First-principles data

When a freestanding sheet of Bi₃Sb₃S₂Te₇ (space group P1, no. 1) (2 layers) is calculated with r²SCAN+D3(BJ) (remark: doubtful: two programs disagree under rVV10), the hole mass (harmonic mean over directions) is 1.000 m_e.
We ran WC on the (10-10) surface of Sc3Ru3Ge2Si (space group P-62m) (12.0 Å film) (remark: doubtful: it includes the strain energy of another functional's geometry) and found that its surface energy is 2.19 J/m².
When the (100) CdSnZn₂Te₄ surface (space group C2/m, no. 12) (20.5 Å film) is calculated with r2SCAN meta-GGA, the density of states within about 0.2 eV of the Fermi level is 0.127 states/eV per atom.
When Hf₂FePdCu₂Al₂ (space group Pmm2, no. 25) is calculated with r2SCAN meta-GGA, the lattice constant a is 4.371 Å, the lattice constant b is 4.371 Å and the lattice constant c is 6.288 Å.
When a Cl_S center in a sheet of YSI (1 in 12) is calculated with DFT (PBEsol), the calculated widest gap near the Fermi level is 2.411 eV and the calculated gap between filled and empty levels is 0.000 eV.
We ran HSEsol on the (010) Pd₅Au₄Ag₂ surface (space group P1̄, no. 2) (4.8 Å film) and found that its work function is 5.23 eV.
We ran r2SCAN meta-GGA on the (110) surface of VCo3Ga2 (space group P4/mmm) (11.4 Å film) and found that its surface energy is 2.02 J/m².
We ran HSE06 hybrid DFT on a neutral Mn vacancy in a sheet of MnTeMoO6 (36-atom cell) (remark: doubtful) and found that its electron affinity is 5.50 eV.
We ran rVV10 on GeBi₂S₄ (space group R3̄m, no. 166) and found that its hole mass (harmonic mean over directions) is 0.359 m_e.
When Co₂Ge (space group P4/nmm, no. 129) is calculated with HISS, the density of states within about 0.4 eV of the Fermi level is 0.260 states/eV per atom, the spin polarisation near the Fermi level is 0.57 % and the largest spin moment on one atom is 2.154 μB.
When a neutral Bi_Sr center (site 2 of 4) in Sr₁₀Bi₄O₃ (space group I4/mmm, no. 139) (34-atom cell, from the pure elements) is calculated with r²SCAN+D3(BJ)+SOC (remark: doubtful: it includes the strain energy of another functional's geometry), the formation energy is -0.65 eV.
When ordered Mg₀.₂₅Cd₀.₇₅S₀.₅Te₀.₅ (space group Cm, no. 8) is calculated with r2SCAN meta-GGA, the formation energy is -0.84 eV per atom.
We ran TASK on a neutral V_P center (site 1 of 3) in ordered AlP₀.₅As₀.₅ (space group C2, no. 5) (36-atom cell) and found that its net spin moment of the cell is 0.991 μB and its largest spin moment on one atom is 0.060 μB.
We ran r2SCAN meta-GGA on a C_Zn center (site 2 of 4) in 8H-ZnS (1 in 24) and found that its lattice constant a is 3.815 Å, its lattice constant c is 24.68 Å and its change in volume per atom is -1.270 %.
We ran MACE-MPA-0 (machine-learned potential) on Au₆Cu₃Ga₂ (space group P1̄, no. 2) and found that its volume is 16.3 Å³ per atom.
We ran r2SCAN meta-GGA on an Ag_Nb center in Nb₂C (space group P3̄m1, no. 164) (1 in 18) and found that its substitution energy is 3.07 eV.
We ran r²SCAN+D3(BJ)-ATM+SOC on a neutral V_N center (site 4 of 4) in HfZr₆N₇ (space group C2/m, no. 12) (28-atom cell) and found that its density of states within about 0.4 eV of the Fermi level is 0.324 states/eV per atom.
We ran SG4 on a neutral Cu_Ti center in Ti₂CoCuAl₄ (space group R3̄m, no. 166) (32-atom cell) and found that its density of states within about 0.4 eV of the Fermi level is 0.712 states/eV per atom.
We ran r²SCAN+rVV10 on the (110) CrRh surface (space group P4/mmm, no. 123) (7.4 Å film) and found that its density of states within about 0.2 eV of the Fermi level is 1.164 states/eV per atom, its spin polarisation near the Fermi level is 55.63 % and its largest spin moment on one atom is 3.729 μB.
When Sr₃Ir₂Ga₄ (space group C2/m, no. 12) is calculated with vdW-DF (remark: doubtful: it includes the strain energy of another functional's geometry), the formation energy is -0.54 eV per atom.
When a neutral Cd vacancy (site 2 of 2) in Cd2HgS3 (space group P63mc) (36-atom cell) is calculated with r2SCAN meta-GGA, the mean outward shift of the defect site's first shell of neighbours is -0.082 Å and the largest shift of a host atom is 0.159 Å.
We ran HSE06 hybrid DFT on SnCdBr₂I₂ (space group C2/m, no. 12) and found that its calculated band gap is 2.88 eV.
When the (010) In₄Bi surface (space group C2/m, no. 12) (9.4 Å film) is calculated with DFT (PBEsol), the surface energy is 0.44 J/m².
We ran DFT (PBEsol) on a neutral V_Cu center (5-fold site) in LaCu₃Ga₄ (space group P4/mmm, no. 123) (32-atom cell) and found that its density of states within about 0.4 eV of the Fermi level is 0.442 states/eV per atom.
When Zr₂TiVC₄ (space group R3m, no. 160) is calculated with DFT (PBEsol), the lowest optical phonon at the zone centre (negative if imaginary) is 140.4 cm⁻¹.
When a neutral V_Nb center (site 2 of 3) in Nb₅Mo₃ (space group P4/mmm, no. 123) (32-atom cell, Nb-rich) is calculated with DFT (PBEsol), the formation energy is 3.97 eV.
We ran DFT-LDA on zincblende AlP and found that its calculated widest gap near the Fermi level is 1.423 eV and its calculated gap between filled and empty levels is 1.423 eV. Experiment gives it a band gap of 2.43 eV (zinc blende, 298 K).
We ran MACE-MPA-0+D3(BJ) (machine-learned potential) on Ag₂CdSiS₃Se (space group Cm, no. 8) and found that its bulk modulus is 53 GPa.
We ran HSE06 hybrid DFT on the (110) Rb₂PtH₆ surface (space group Fm3̄m, no. 225) (11.9 Å film) and found that its electron affinity is 1.16 eV.
We ran PET-OMat-S (machine-learned potential) on BaCoRhGe₂ (space group I4̄m2, no. 119) and found that its elastic constant C44 is 40.59 GPa, its Poisson's ratio (Hill average) is 0.267, its longitudinal speed of sound in a polycrystal is 3.885 km/s, its transverse speed of sound in a polycrystal is 2.189 km/s and its elastic Debye temperature is 262.1 K.
We ran DFT (PBEsol) on the (001) surface of Ti3TaMo8 (space group Immm) (4.8 Å film) and found that its density of states within about 0.2 eV of the Fermi level is 1.596 states/eV per atom.
When a P_S center (site 2 of 4) in ordered HfSSe₀.₂₅Te₀.₇₅ (space group P3m1, no. 156) (1 in 12) is calculated with SevenNet-0 (machine-learned potential) (remark: doubtful: it includes the strain energy of another functional's geometry), the substitution energy is 1.96 eV.